According to rev-vdW-DF2, the reaction CCHCHO* + O* → CCHCO* + OH* on the Cu(111) surface (remark: not checked against measurements) has an energy change of the surface reaction, each species adsorbed on its own of 0.25 eV. According to ωB97M-V//r2SCAN+rVV10, the reaction SiMe2(NMe2)2 → SiMe2(NMe2)* + NMe2* (SiMe2(NMe2)2 = bis(dimethylamino)dimethylsilane) on amorphous WO3 surface bearing 4.1 OH groups per square nanometer, a model of the native oxide on W metal (1.46 nm² of surface per supercell) (remark: not checked against measurements; one patch of a glass that a learned potential made) has a ΔE_rxn (separated reactants → adsorbed products) of -1.47 eV. At the r2SCAN+rVV10 level, the reaction Ru(dmbd)(CO)3 → C9H9O3Ru* + H* (dissociative adsorption; dmbd = 2,3-dimethylbutadiene) on pristine Ru(0001) surface (slab model with a 1.01 nm² lateral cell) (remark: not checked against measurements; a further reaction gives a lower product; other bonds change too) shows an E_rxn (product vs. separated reactants) of -4.32 eV. According to rev-vdW-DF2, the surface reaction CH3CHCH2_ads → CH3CHCH_ads + H_ads on single-crystal Ni(111) (remark: not checked against measurements) has an energy change of the surface reaction, each species adsorbed on its own of -0.04 eV. At the RPBE//rev-vdW-DF2 level, CCN* → CN* + C* on Al/Sc-terminated Al3Sc(111) (remark: not checked against measurements; an adsorbed atom has sunk below the surface; the surface itself rearranges) shows an energy change of the surface reaction, each species adsorbed on its own of 0.43 eV. According to r2SCAN+rVV10//rev-vdW-DF2, the reaction CCHCHC* → CHCHC* + C* on Mo/Si-terminated tetragonal MoSi2(110) (remark: not checked against measurements) has an energy change of the surface reaction, each species adsorbed on its own of -0.02 eV. According to optB88-vdW//r2SCAN+rVV10, the reaction C-H* + RuO4 → C-(RuO4·H)* at a full inhibitor layer of butyltrihydroxysilane (bound by Si(nBu)(OH)3 → SiC4H11O3* + H*; 2.8 per nm²) on methylated amorphous SiO2 (a model of SiOCH), with 2.8 Si-CH3 and 1.4 OH per nm² (1.45 nm² cell) (remark: not checked against measurements; one patch of a glass that a learned potential made; the slab may have a lower form) has a ΔE_rxn (separated reactants → adsorbed products) of -0.74 eV. According to rev-vdW-DF2//r2SCAN+rVV10, the reaction O-H* + RuO4 → O-RuO3(OH)* on disordered RuO2 adlayer on Ru(0001) with surface OH coverage of 3.8 per nm² (model of native RuOx on Ru) (1.57 nm² of surface per supercell) (remark: not checked against measurements; its electronic state is in doubt; one patch of a glass that a learned potential made; other bonds change too) has an energy of the adsorbed products relative to the separated reactants, with surface annealing of -2.04 eV. At the RPBE//rev-vdW-DF2 level, W(CO)4(ads) → W(CO)3(ads) + CO(ads) on Si-terminated t-WSi2(112) (remark: this method puts whole depositions too far uphill) shows an energy change of the surface reaction, each species adsorbed on its own of -0.45 eV. At the RPBE//rev-vdW-DF2 level, Pt(CH3)(CO)2* decomposition to Pt(CO)2* + CH3* on an Si-terminated PtSi(011) slab with axes labelled so that b < a < c (remark: this method puts whole depositions too far uphill) shows an energy change of the surface reaction, each species adsorbed on its own of -1.69 eV. At the rev-vdW-DF2//r2SCAN+rVV10 level, the etch step (*Si)2(*SiCl)SiCl → (*Si)2SiCl2 + *Si (Cl moving from its neighbour; once the site has reacted with 1 Cl2) on bare Si(100)-p(2×2) buckled-dimer surface (periodic surface cell, 1.18 nm² in area) (remark: not checked against measurements; the product is barely a minimum) shows a reaction energy of 1.63 eV. At the r2SCAN+rVV10//rev-vdW-DF2 level, the surface reaction NHNH_ads → NHN_ads + H_ads on single-crystal Mo(111) (remark: not checked against measurements) shows an energy change of the surface reaction, each species adsorbed on its own of -0.52 eV. At the RPBE//rev-vdW-DF2 level, surface decomposition of CH2N* to HCN* + H* on the Al termination of Al3Ta(110) (remark: not checked against measurements) shows an energy change of the surface reaction, each species adsorbed on its own of 0.98 eV. At the RPBE//rev-vdW-DF2 level, the surface reaction CH2CHCHCHO_ads → CH2CHCHCO_ads + H_ads on single-crystal Rh(111) (remark: not checked against measurements) shows an energy change of the surface reaction, each species adsorbed on its own of -0.24 eV. According to optB88-vdW//rev-vdW-DF2, TiCl4* + H* → TiCl3* + HCl* on Al-terminated Al3Ti(110) (remark: this method puts whole depositions too far uphill) has an energy change of the surface reaction, each species adsorbed on its own of 1.76 eV. According to rev-vdW-DF2//r2SCAN+rVV10, the reaction O-H* + Hf(OtBu)4 → O-Hf(OtBu)3* + tBuOH (Hf(OtBu)4 = tetrakis(tert-butoxo)hafnium) at a full inhibitor layer of butanethiol (bound by BuSH + OH* → C4H9S* + H2O; 3.3 per nm²) on a-HfO2 with an OH site density of 6.7 sites/nm² (1.19 nm² of surface per supercell) (remark: not checked against measurements; a surface atom is drawn up, over an unknown barrier; one patch of a glass that a learned potential made) has a ΔE_rxn (separated reactants → adsorbed products) of 0.51 eV and a reaction energy from the separated reactants to the separated products of 0.72 eV. At the r2SCAN+rVV10 level, the reaction Zn (adatom) + In (top layer) → Zn (top layer) + In (adatom) (an adatom's exchange into the top layer) on clean InAs (110) facet (slab model with a 1.57 nm² lateral cell) (remark: not checked against measurements) shows a ΔrE of -0.33 eV. At the rev-vdW-DF2 level, the reaction Si2H6* + Cl* → SiH3SiH2* + HCl* on Si-terminated ZrSi2(021) (axes c < a < b) (remark: not checked against measurements; a pose with a barely broken bond is lower) shows an energy change of the surface reaction, each species adsorbed on its own of 0.60 eV. At the optB88-vdW//rev-vdW-DF2 level, Si2H6* + I* → SiH3SiH2* + HI* on Si-terminated NbSi2(10-12) (remark: not checked against measurements) shows an energy change of the surface reaction, each species adsorbed on its own of 0.97 eV. According to rev-vdW-DF2, the reaction SiH2SiH2* → 2 SiH2* on Si/Ti-terminated C54-TiSi2(131) (axes a < b < c) (remark: not checked against measurements) has an energy change of the surface reaction, each species adsorbed on its own of -0.94 eV. At the r2SCAN+rVV10//rev-vdW-DF2 level, the reaction Ti(C2H5)F3* → TiF3* + C2H5* on Al-terminated γ-TiAl(110) (remark: this method puts whole depositions too far uphill; the energy of spin polarization is rev-vdW-DF2's; the slab's lower magnetic state isn't used) shows an energy change of the surface reaction, each species adsorbed on its own of 0.86 eV. According to ωB97M-V//r2SCAN+rVV10, the reaction N-H* + Ru(EtCp)(dmpd) → N-Ru(EtCp)* + Hdmpd (Ru(EtCp)(dmpd) = (2,4-dimethylpentadienyl)(ethylcyclopentadienyl)ruthenium) on amorphous Si3N4 with 4.3 NH2 and 4.3 NH per nm² (1.16 nm² cell) (remark: not checked against measurements; its edge-sharing tetrahedra may be unusually reactive; one patch of a glass that a learned potential made; the slab has a lower form) has a ΔE_rxn (separated reactants → adsorbed products) of -0.25 eV, a reaction energy from the separated reactants to the separated products of 1.54 eV and a desorption energy E_des of the gas-phase product of 1.79 eV. At the RPBE//r2SCAN+rVV10 level, the reaction SiMe3(NMe2) → C5H14NSi* + H* (by C-H scission; SiMe3(NMe2) = (dimethylamino)trimethylsilane) on Co(0001), with a full layer of H in fcc hollows (0.84 nm² cell) (remark: not checked against measurements; its electronic state is in doubt) shows an energy of the adsorbed products relative to the separated reactants, with surface annealing of 2.27 eV. According to RPBE//rev-vdW-DF2, the reaction Ir(acac)* → Ir(CH3C(O)CC(CH3)O)* + H* on Ir(111) (acac: acetylacetonate) (remark: this method puts whole depositions too far uphill) has an energy change of the surface reaction, each species adsorbed on its own of 0.08 eV.